Within AM05, Sc₂VPO₈ (I4̄m2, No. 119) (pressure: 6 GPa) is found to have a hole effective mass (harmonic mean over directions) of 4.059 m0.
C2N2S2Se (Pnma) was studied in N12, where its hole effective mass (harmonic mean over directions) equals 2.614 m0.
CuC2N3 (Cmcm) was studied in r2SCAN+D3(BJ) (remark: doubtful), where its hole effective mass (harmonic mean over directions) equals 1.006 m0.
As₄Te₃S₃ (Cm, No. 8) ((001)-plane biaxial strain: +2.4%, cell clamped out of plane) was studied in r2SCAN+D3(BJ), where its hole effective mass (harmonic mean over directions) equals 0.802 m0, its strain energy Es equals 6.658 meV/atom and its mean in-plane stress (negative in compression) equals 1.694 GPa.